With HSE, we obtain for a Si atom (bonded to 4 O at 1.61 to 1.63 Å; 5.3 Å into the amorphous SiO2 from the interface at the C face (000-1) of 4H-SiC) in a stack of SiO2 on the polar faces of 4H-SiC (model 3) (remark: one small model of the interface) a ground-state intrinsic atomic orbital (IAO) charge on the silicon atom of 1.85 e.
Calculations on a Si atom (bonded to 3 O at 1.62 to 1.63 Å and 1 Si at 2.38 Å; 1.3 Å from the defect's centre; 6.0 Å into the amorphous SiO2 from the interface) at an O vacancy (charge 0; 5.1 Å into the amorphous SiO2 from the interface) in a stack of SiO2 on Si(111) with HSE (remark: one small model of the interface) yield a ground-state intrinsic atomic orbital (IAO) charge on the silicon atom of 1.39 e.
Calculations on a Si atom (bonded to 2 O at 1.64 to 1.75 Å and 2 N at 1.68 to 1.69 Å; 1.1 Å into the amorphous SiO2 from the SiO2/HfO2 interface nearest the channel's lower face) in a stack of film of HfO2 on nitrided-SiO2/Si(001) with HSE (remark: one small model of the interface) yield a ground-state intrinsic atomic orbital (IAO) charge on the silicon atom of 1.60 e.
Calculations on a Si atom (bonded to 3 Si at 2.37 to 2.40 Å and 1 Ge at 2.39 Å; 2.5 Å into the Si0.75Ge0.25 from the interface) in a stack of SiO2 on Si0.75Ge0.25(110) strained to Si with HSE (remark: one small model of the interface) yield a ground-state intrinsic atomic orbital (IAO) charge on the silicon atom of -0.01 e.